DFT results

silver tetracyanoborate (AgBC4N4) (P-43m, #215), Te_B, 1 in 4 / DFT-HSE06 / energy of substitution: 6.25 eV
wolframite-type nickel molybdate, Lu_Mo, 1 in 8 / DFT-PBEsol (remark: not the ground state; doubtful: it includes the strain energy of another functional's geometry) / energy of substitution: -0.73 eV
K2NiF4-type distrontium ruthenate, Na_Sr, 1 in 10 / MACE-MPA-0 (machine-learned potential) / energy of substitution: 2.73 eV
Ti3Nb13 (Amm2), Hf substituting for Ti (next to 12 Nb and 2 Ti), 1 in 6 / DFT-r2SCAN / energy of substitution: 0.12 eV